First-principles data

DFT (PBEsol) predicts that Ta substituting for Si at the (113) twin boundary in C54 TiSi2 (one solute atom per 0.72 nm², with a the shortest axis and c the longest) (remark: not checked against measurements) has a minimum segregation energy over all sites, relative to a substitutional site in bulk TiSi<sub>2</sub> (negative if bound) of -1.97 eV.